Simulation summary

| formula | system | method | remark | F 1s BE (vs. E_vac of the adsorbate-free surface, one-point calibration to experiment) [eV] |
|---|---|---|---|---|
| hydroxylated monoclinic HfO2(-111) slab carrying 2.3 terminal OH groups, 2.3 bridging OH groups and 2.3 H2O molecules per square nanometer of surface | F atom (bonded to 2 Hf of the surface) of reacted F2 (split into 2 × F (on Hf)), at a coverage of 0.76/nm² | HSE06 ΔSCF on r²SCAN+rVV10 geometries | its lab check passed, but had no case like this; other products may be lower | 689.15 |